First-principles data

r2SCAN+U predicts that CrErO6Te (P-31c, no. 163) (remark: without LO-TO splitting) has a highest zone-center phonon frequency of 748 cm-1.

r²SCAN gives Rb2SrV4O12 (rubidium strontium vanadium oxide) (P4/nbm, no. 125) (remark: without LO-TO splitting) a highest zone-center phonon frequency of 1002 cm-1.